CoNiGeSi (No. 4) by PET-OMat-S (machine-learned potential) => lowest optical phonon at the zone centre (negative if imaginary) 127.9 cm⁻¹
HfGe2SiO8 (No. 44), pressure: 4 GPa by rev-vdW-DF2 => theoretical smallest direct gap 2.338 eV